Computed values

compound; system; theory; remark; result
a Ga vacancy with added 3 H near the interface of amorphous SiO2 on amorphous InGaZnO4; 2.6 Å into the amorphous InGaZnO4 from interface 1; HISS; "one site in one model; includes a wider rearrangement of the stack; not checked against measurements"; reaction energy of passivation with H₂ as the atomic reservoir, EF at midgap of amorphous InGaZnO₄ (negative if exothermic) -7.43 eV
S_C associated with H near the interface of SiO₂ on 4H-SiC(112̄0); 2.2 Å into the 4H-SiC from interface 1; HSE06 hybrid DFT; "one site in one model; not checked against measurements"; ΔE_pass (molecular H₂ reference, EF at 4H-SiC midgap, negative if exothermic) -0.45 eV
Si vacancy with added H near the interface of SiO2 on Si0.75Ge0.25(001) strained to Si; 0.9 Å into the Si0.75Ge0.25 from interface 1; r2SCAN meta-GGA; "one site in one model; the defect moves or rebonds away from this site; includes a wider rearrangement of the stack; the passivant doesn't stay bonded at the defect; not checked against measurements"; energy of reaction for passivation, with the atomic chemical potential fixed by H₂ molecules and EF at the centre of the Si₀.₇₅Ge₀.₂₅ band gap (negative if energy is released) -0.65 eV
V_N–2H complex near the Al₂O₃/GaN(0001) interface; 1.5 Å into the GaN from interface 1, the Ga face, (0001), of GaN against Al2O3; HSE06 hybrid DFT; "one site in one model; the defect moves or rebonds away from this site; includes a wider rearrangement of the stack; the passivant doesn't stay bonded at the defect; its depth differs with its charge; not checked against measurements"; energy of reaction for passivation, with the atomic chemical potential fixed by H₂ molecules and EF at the centre of the GaN band gap (negative if energy is released) 0.72 eV